| Formula | Space group | Case | Method | Remark | Result |
|---|---|---|---|---|---|
| Fe2SnGe | P-6m2 | - | optB88-vdW | - | density of states within about 0.4 eV of the Fermi level 0.831 states/eV per atom; spin polarisation near the Fermi level -43.47 %; largest spin moment on one atom 1.542 μB |
| MgZnBiSbN4 | I-4m2 | - | DFT (PBEsol) | - | density of states within about 0.4 eV of the Fermi level 0.177 states/eV per atom |
| NiIrGe | P4/nmm | - | vdW-DF2 | doubtful: the average over energy may be far from the value at the Fermi level itself, and can even change the other way | density of states within about 0.4 eV of the Fermi level 0.811 states/eV per atom |
| MgY2C2 | P-6m2 | - | DFT (PBEsol) | doubtful: the average over energy may be far from the value at the Fermi level itself, and can even change the other way | density of states within about 0.4 eV of the Fermi level 0.267 states/eV per atom |
| Ti2NbVN4 | Pmmm | H substituting for N (next to 2 Nb and 4 Ti), 6.25% H | DFT (PBE) | - | density of states within about 0.4 eV of the Fermi level 0.563 states/eV per atom |
| HfTiCO | R3m | - | DFT (PBEsol) | - | density of states within about 0.4 eV of the Fermi level 0.359 states/eV per atom |
| Pd3PtGe2Si2 | Pm | - | DFT (PBEsol) | - | density of states within about 0.4 eV of the Fermi level 0.266 states/eV per atom |
| Fe2AlB2 MAB phase | - | N substituting for B (N_B), with 25% nitrogen | DFT (PBEsol) | - | density of states within about 0.4 eV of the Fermi level 0.625 states/eV per atom; spin polarisation near the Fermi level -7.08 %; net spin moment of the cell 2.668 μB; largest spin moment on one atom 1.043 μB |